formula	symmetry	system	functional	computed energy gap [eV]
Sr6SeSTe4	C2/m, no. 12	-	DFT-LDA	1.6
anti-CdI2-type Ti2O	-	applied [11-20]–[1-100] shear of +3%	HSE06 hybrid DFT	0.0